Simulation summary

Within GFN1-xTB (tight binding), CoIr2Ni5Si8 [Pm] is found to have a V/N of 14.0 Å^3/atom.
Sn<sub>Cr</sub> in Cr<sub>2</sub>O<sub>3</sub> [#167] (1 in 16) was studied in PBEsol (remark: doubtful: the moment doesn't fit the electron count, so bands are partly filled on this k-mesh), where its total spin magnetic moment of the cell equals 2.962 μB and its maximum local spin moment equals 2.210 μB.
Within PBE+D4, the (100) MgSiO<sub>3</sub> surface [#12] (18.8 Å film) is found to have a calculated E<sub>g</sub>^dir of 4.545 eV. In experiments on bulk MgSiO3 (enstatite, Pbca), the band gap is 8.8 eV (300 K, normal-incidence specular reflectance).
Within PBEsol, a neutral Ru vacancy in RuAl [P4/mmm] (under -2.4% of biaxial strain in the (001) plane, 32-atom cell) is found to have an avg. 1NN radial relaxation around the defect (+ outward, − inward) of -0.010 Å and a max. displacement of host atoms of 0.016 Å.
Ta<sub>Zr</sub> (next to 6 N) in Zr<sub>3</sub>CN<sub>2</sub> [#164] (8.33% Ta) was studied in r²SCAN, where its near-Fermi-level density of states (DOS, window half-width ≈ 0.4 eV) equals 0.290 states/eV per atom.
Neutral Va<sub>Mo</sub> (next to 6 S) in MoSTe [#164] (36-atom cell, from the pure elements) was studied in LDA (remark: doubtful: it includes the strain energy of another functional's geometry), where its formation energy E<sub>f</sub> equals 6.04 eV.
the (11-20) CaSr<sub>2</sub>F<sub>6</sub> surface [#164] (7.9 Å film) was studied in LDA, where its ionisation energy equals 6.95 eV.
Na<sub>2</sub>SiO<sub>3</sub> [#36] was studied in r²SCAN (remark: doubtful: it includes the strain energy of another functional's geometry), where its heat of formation equals -2.55 eV atom⁻¹. Experimentally, it has a formation enthalpy of -1554.9 kJ/mol (298 K).